With r²SCAN+rVV10, we obtain for 4H-SiC(11-20), originally bare, with an adsorbed HBr density of 0.9 nm⁻² (1.07 nm² surface cell) (remark: from a provisional projection) an average Br–Si ICOHP of added Br bonded to 1 Si of -6.54 eV and an avg. Br-Si bond order from ICOBI, added Br on 1 Si of 0.88.